DFT results

Q: What does r²SCANh give for Cu2ZnSiSe4 (copper zinc silicon selenide) [Pmn21]?
A: The theoretical Eg^dir is 1.62 eV, the theoretical Eg (with SOC) is 1.59 eV, the density is 5.27 g/cm3 and the energy above the convex hull of competing phases is -13 meV per atom.
When it is measured, the smallest direct gap is 2.35 eV (wurtz-stannite, 300 K), the band gap is 2.2 eV (wurtz-stannite, 300 K, indirect) and the density is 5.25 g/cm³ (orthorhombic wurtz-stannite, calculated from X-ray cell).

Task: estimate the hybrid DFT (HSE06) result for Mg6MnS8 [Fm-3m].
Answer: theoretical Eg 1.34 eV

Task: estimate the DFT (r2SCAN) result for Na3GeTaSi3O12 [Ia-3].
Answer: compression modulus 142 GPa

Q: What does DFT (r2SCAN) give for ordered Mg0.75Zn0.25O [Pm-3m]?
A: The lattice contribution to the thermal conductivity along a at room temperature (Boltzmann transport, r2SCAN functional) is 23.12 W m⁻¹ K⁻¹, the r2SCAN lattice thermal conductivity κL in the b direction at room temperature from the phonon Boltzmann equation is 23.12 W m⁻¹ K⁻¹, the lattice thermal conductivity along the c axis at room temperature (BTE, r2SCAN) is 23.12 W m⁻¹ K⁻¹, the thermal-conductivity-weighted median phonon mean free path at room temperature from r2SCAN BTE calculations is 148.2 nm, the direction-averaged phonon thermal conductivity of the isotopically pure crystal at room temperature from the Boltzmann transport equation with r2SCAN is 24.00 W m⁻¹ K⁻¹ and the r2SCAN BTE 4ph share of heat-carrying phonon scattering at room temperature is 8.4 %.

Q: What does r²SCAN+rVV10 give for Cs2Ag2ZrSe4 [C222]?
A: The lattice contribution to the thermal conductivity along a at room temperature (Boltzmann transport, r2SCAN functional) is 0.73 W m⁻¹ K⁻¹, the r2SCAN lattice thermal conductivity κL in the b direction at room temperature from the phonon Boltzmann equation is 0.54 W m⁻¹ K⁻¹, the lattice thermal conductivity along the c axis at room temperature (BTE, r2SCAN) is 0.81 W m⁻¹ K⁻¹, the thermal-conductivity-weighted median phonon mean free path at room temperature from r2SCAN BTE calculations is 14.3 nm, the direction-averaged phonon thermal conductivity of the isotopically pure crystal at room temperature from the Boltzmann transport equation with r2SCAN is 0.70 W m⁻¹ K⁻¹ and the r2SCAN BTE 4ph share of heat-carrying phonon scattering at room temperature is 16.6 %.

Q: What does DFT (r2SCAN) give for the (120) surface of Li2CdGeO4 [Pmn21]?
A: The γ_surf is 0.72 J/m^2.

Q: What does r²SCAN+D4 give for NbSe5 [Cmcm]?
A: The minimum principal-axis plasma energy ħω_p,min is 0.76 eV, the middle principal plasma frequency normalised by the highest is 0.87, the solar absorptivity of a planar surface is 57 %, the localised surface plasmon Q factor (−ε1/ε2) for 633 nm light is 0.00, the reflectance at 633 nm is 42 % and the 633 nm reflectivity contrast between light polarizations is 27 points.

Task: estimate the DFT (r2SCAN) result for the (314) surface of Mn3Co4Al [I4/mmm].
Answer: work function Φ 4.26 eV

Task: estimate the DFT (r2SCAN) result for CaCu6Ge2 [C2/m].
Answer: formation energy per atom -0.11 eV atom⁻¹

Q: What does DFT (r2SCAN) give for Sc3GeTe2 [Fddd]?
A: The optical transmission window width above the lowest-energy plasmon is 0.00 eV, the bandwidth of hyperbolic dispersion is 0.00 eV, the CIELAB chroma C*ab is 3, the lightness in CIE L*a*b* colour space is 68, the a* (+ red, − green) is 0.00 and the colour coordinate b* is 3.

Q: What does anisotropic Eliashberg theory in PBEsol give for Sc2HfS4 [Cmmm]?
A: The superconducting transition temperature from anisotropic Eliashberg theory is 1.9 K.

Q: What does DFT (r2SCAN) give for the (100) surface of MnAu2GeS4 [I-4]?
A: The γ_surf is 0.26 J/m^2.

Q: What does at 0 K, r²SCAN+rVV10 give for K6CdTe4 [P63mc]?
A: The maximum rij^S is 4.55 pm/V, the largest product of refractive index cubed and clamped Pockels coefficient is 37.1 pm/V and the maximum clamped electro-optic figure of merit n³r/ε (ε along the field) is 4.78 pm/V.

Task: estimate the hybrid DFT (HSE06) result for Sr2Ag5ScS6 [C2/m].
Answer: theoretical Eg 2.06 eV

Q: What does r²SCAN+U give for LiAl(CO3)2 [R-3]?
A: The four-phonon contribution to the total scattering rate of heat-carrying phonons at room temperature (BTE, r2SCAN+U) is 17.0 %.

Q: What does r²SCAN+rVV10 give for CsHg2I5 [P21/m]?
A: The formation energy per atom is -0.71 eV atom⁻¹.